Computed values

DFT-HSE06 gives the nitrogen dangling bond with two N–Si back bonds near the interface between SiO$_{2}$ and Si$_{3}$N$_{4}$ (5.1 Å deep in a-Si$_{3}$N$_{4}$, measured from interface 1) (remark: one site in one model; shallow levels aren't counted) a stable charge state at the VBM of amorphous Si$_{3}$N$_{4}$ of 0.00 e and a thermodynamically stable charge state for E$_{F}$ at the a-Si$_{3}$N$_{4}$ CBM of -3 e.